## 4H-silicon carbide (P6_3mc, #186), Rh_Si, 4H, hexagonal Si site, charge state +1
PBEsol results
remark: from a small supercell, whose images affect the defect strongly
smallest eigenvalue of the on-site force-constant matrix of Rh: 19.5 eV/Å²
on-site IFC of Rh (intermediate axis): 19.5 eV/Å²
on-site IFC of Rh (stiffest axis): 19.6 eV/Å²